{"compound": "ordered W0.25Mo0.75N", "space_group": "C2/m", "system": "+1% uniaxial strain along [001]", "method": "r2SCAN", "density of states within about 0.2 eV of the Fermi level [states/eV per atom]": 0.407, "energy relative to the unstrained cell [meV/atom]": 1.375, "uniaxial stress, positive in tension [GPa]": 4.620}
{"compound": "W2Ru7Pt", "space_group": "P3m1", "method": "PBEsol", "density of states within about 0.2 eV of the Fermi level [states/eV per atom]": 0.856}
{"compound": "BaRh3Sn2", "space_group": "P6/mmm", "method": "r2SCAN", "density of states within about 0.2 eV of the Fermi level [states/eV per atom]": 0.334}
{"compound": "Mg3Zn3S2Se4", "space_group": "P3m1", "method": "HSE06", "volume [Å³ per atom]": 23}
{"compound": "YLuAl2O6", "space_group": "P-3m1", "method": "SCAN", "formation energy [eV per atom]": -3.6}
{"compound": "LaAuAl", "space_group": "C2/m", "method": "PBEsol", "remark": "without LO-TO splitting", "highest zone-center phonon [cm⁻¹]": 291}
{"compound": "BaBiN3", "space_group": "Pm-3m", "method": "WC", "formation energy [eV per atom]": 0.8}
{"compound": "La4RuNi3", "space_group": "Pmm2", "system": "on the lattice of La4RuAu3", "method": "PBEsol", "density of states within about 0.2 eV of the Fermi level [states/eV per atom]": 0.915}
{"compound": "Cu3S2Se", "space_group": "R3m", "method": "PBEsol", "density of states within about 0.2 eV of the Fermi level [states/eV per atom]": 0.754, "shear modulus (Hill average) [GPa]": 16.09, "Young's modulus (Hill average) [GPa]": 45.56, "elastic constant C11 [GPa]": 102.2, "elastic constant C12 [GPa]": 78.29, "elastic constant C13 [GPa]": 78.30}
{"compound": "Mn3ZnC2", "space_group": "P6_3/mmc", "system": "spins alternating (11-20) planes", "method": "PBEsol", "density [g/cm³]": 7.151, "mean distance to the nearest neighbour [Å]": 2.035}
{"compound": "YSO", "space_group": "Cm", "method": "MACE-MPA-0 (machine-learned potential)", "bulk modulus [GPa]": 90}
{"compound": "tetragonal SrZrO3", "method": "HSE06+BSE", "binding energy of the lowest direct exciton [eV]": 0.557, "refractive index at 589 nm with excitons": 2.182}
{"compound": "AlB2-type NbB2", "system": "+2.4% biaxial strain in the (10-10) plane", "method": "MACE-MPA-0 (machine-learned potential)", "volume [Å³ per atom]": 10}
{"compound": "GeRhF6", "space_group": "R-3", "method": "r2SCAN", "magnetic moment [μB per atom]": 0.1}
{"compound": "InAl5P2As4", "space_group": "P3m1", "method": "PET-OMAD-S (machine-learned potential)", "volume [Å³ per atom]": 23}
{"compound": "SrPdCu4", "space_group": "P-6m2", "system": "+1.5% biaxial strain in the (0001) plane", "method": "PBEsol", "energy relative to the unstrained cell [meV/atom]": 2.517, "mean in-plane stress, positive in tension [GPa]": 2.232}
{"compound": "Sr2CoTaO6", "space_group": "Fm-3m", "method": "LDA+U", "volume [Å³ per atom]": 11}
{"compound": "Co4FePtNi12", "space_group": "P-1", "system": "+2% uniaxial strain along [100], other dimensions held", "method": "HSE06", "magnetic moment [μB per atom]": 1.2}
{"compound": "ordered InTe0.5Se0.5", "space_group": "Fmmm", "system": "-0.75% biaxial strain in the (010) plane", "method": "r2SCAN", "longest distance from Se to its first shell of neighbours [Å]": 2.626, "strain normal to the (010) plane [%]": 0.532}
{"compound": "NbCo2Si", "space_group": "Fm-3m", "method": "SevenNet-0 (machine-learned potential)", "volume [Å³ per atom]": 13}
{"compound": "Ru4NiPt3Al8", "space_group": "I4/mmm", "method": "PBEsol", "volume [Å³ per atom]": 13}
{"compound": "Ta3W2Mo3", "space_group": "Imm2", "system": "-0.5% biaxial strain in the (010) plane", "method": "EAM (force field)", "volume [Å³ per atom]": 16}
{"compound": "K2AgRhCl6", "space_group": "Fm-3m", "method": "HSE06", "electron effective mass [electron masses]": 0.43}
{"compound": "C10H8As3O6Nb", "space_group": "C2", "method": "PBEsol", "remark": "doubtful: it includes the strain energy of another functional's geometry", "formation energy [eV per atom]": -0.2}